DFT results

When a (001)-oriented α-sodamide surface in Fddd, no. 70 (outermost layer Na, subsurface 2 H, from the bulk band edges) is calculated with HSE06, the electron affinity is 2.44 eV.